DFT results

- bare Ru(0001) slab, Sn atom (in C6H18N3Sn; bonded to 3 N, and to Ru of the surface) of reacted Sn(NMe2)4 (split into C6H18N3Sn (on Ru) and C2H6N (on Ru)), surface coverage 0.99 nm⁻²: r²SCAN+rVV10 (remark: other products may be lower) Sn-N bond length (min) 2.06 Å, maximum bond distance r<sub>max</sub>(Sn–N) 2.19 Å, distance from adsorbate Sn to the bonded surface Ru atom 2.56 Å, vertical offset Δz from the highest non-H atom of the pre-adsorption surface 2.3 Å
- (101) face of alpha-cristobalite SiO<sub>2</sub> carrying 4.9 hydroxyls per square nanometre as single silanols, Sn atom (in C6H18N3O3Sn; bonded to 3 N, and to O of the surface) of the adsorbed product of the step O-Sn(NMe2)3* + O3 → O-Sn(NMe2)2(NMeCH2-OOOH)* (earlier: Sn(NMe2)4 binds at O-H and loses NMe2 as HNMe2), surface coverage 0.61 nm⁻²: r²SCAN+rVV10 (remark: the product may have lower forms) Sn-N bond length (min) 2.04 Å, maximum bond distance r<sub>max</sub>(Sn–N) 2.05 Å, distance from adsorbate Sn to the bonded surface O atom 1.95 Å, vertical offset Δz from the highest non-H atom of the pre-adsorption surface 1.6 Å
- bare Rh(111) slab, Sn atom (bonded to 4 N, and to 2 Rh of the surface) of intact adsorbed Sn(NMe2)4, surface coverage 1.01 nm⁻²: r²SCAN+rVV10 (remark: partly dissociated, with a bond stretched by over 18%; at best metastable, as a reacted form is lower) Sn-N bond length (min) 2.07 Å, maximum bond distance r<sub>max</sub>(Sn–N) 2.44 Å, distance from adsorbate Sn to the bonded surface Rh atom 2.71 Å, vertical offset Δz from the highest non-H atom of the pre-adsorption surface 2.4 Å
- amorphous HfO2 with 6.7 OH per nm², Sn atom (bonded to 4 N, and to O of the surface) of intact adsorbed Sn(NMe2)4, coverage 0.84 per nm²: r²SCAN+rVV10 (remark: one small patch, and a learned potential made the glass; at best metastable, as a reacted form is lower; a bond of the surface opens) Sn-N bond length (min) 2.03 Å, maximum bond distance r<sub>max</sub>(Sn–N) 2.20 Å, distance from adsorbate Sn to the bonded surface O atom 2.13 Å, vertical offset Δz from the highest non-H atom of the pre-adsorption surface 1.8 Å